Within DFT-r2SCAN, cubic NiPtZnAl (F$\bar{4}$3m) is found to have an absorption cross section per unit volume of a small sphere in water from 400 to 700 nm of 24 μm²/μm³ and an absorption cross section per unit volume of a small sphere in water from 700 to 1350 nm of 6.1 μm²/μm³.
Within DFT-r2SCAN, LaYCo4B4 (P4/mmm) is found to have a mean imaginary dielectric constant ε₂ due to interband transitions at wavelengths of 800 to 2500 nm of 28.
tetragonal Zr$_3$Ag$_2$ (I4/mmm) was studied in DFT-r2SCAN, where its Zr 4d PDOS per atom integrated over occupied states equals 3.1, its mean energy of the filled zirconium 4d states measured from the Fermi level equals -1.50 eV, its Ag 4d PDOS per atom integrated over occupied states equals 9.7 and its mean energy of the filled silver 4d states measured from the Fermi level equals -5.25 eV.
Within r2SCAN+rVV10 shifted to the HSE06 gap, VSe4 (C2/c) is found to have a computed absorption onset energy minus bandgap of 0.16 eV, a photon energy at which the direct absorption coefficient reaches 10 μm⁻¹ of 2.29 eV, an absorption coefficient at 589 nm from direct transitions of 5.3 per μm and an ideal solar cell efficiency η (thickness L = 0.5 μm, direct absorption) of 26.0 %.
tetragonal Rb$_3$Cd$_2$F$_7$ (I4/mmm) was studied in DFT-r2SCAN, where its energy spacing of the two uppermost valence bands equals 0.00 eV.
monoclinic Sr$_2$ZnAl$_2$ (C2/m) was studied in DFT-r2SCAN, where its maximum ρλ over the transport axes equals 37.4 ×10⁻¹⁶ Ω m².
Within r2SCAN+rVV10, triclinic AgSBr$_3$ (P$\bar{1}$) is found to have a NN S–S separation of 2.01 Å, a nearest-neighbour S–Br distance of 2.25 Å and a nearest-neighbour Ag–Br distance of 2.59 Å.
Within DFT-r2SCAN, monoclinic AgCrTiS$_4$ (Cm) is found to have a dE_g/dP of -33.6 meV/GPa, a computed slope of E$_g$ versus the natural logarithm of volume of 1.93 eV, a computed rate of change of the minimum vertical gap with the natural logarithm of volume of 1.62 eV, a volume dependence of the magnetic moment, ∂ln m/∂ln V of 0.20 and a B of 57.6 GPa.
Within DFT-r2SCAN, monoclinic La$_3$Pd$_3$Cu (C2/m) is found to have a Cu 3d PDOS per atom integrated over occupied states of 9.7 and a mean energy of the filled copper 3d states measured from the Fermi level of -3.07 eV.
triclinic C$_{16}$H$_{14}$CoN$_2$O$_5$ (P$\bar{1}$) was studied in DFT-HSE06, where its computed min. direct gap equals 3.23 eV.
trigonal CuPtAsO$_6$ (P$\bar{3}$1c) was studied in DFT-r2SCAN, where its Cu-site μ$_{spin}$ magnitude (incl. SOC) equals 0.85 Bohr magnetons, its Pt-site μ$_{spin}$ magnitude (incl. SOC) equals 0.17 Bohr magnetons and its total spin magnetic moment with spin-orbit coupling equals 1.94 μB per formula unit.
tetragonal ZrMo$_4$ (I4/m) was studied in DFT-r2SCAN, where its NN Mo–Mo separation equals 2.73 Å and its nearest-neighbour Zr–Mo distance equals 2.84 Å.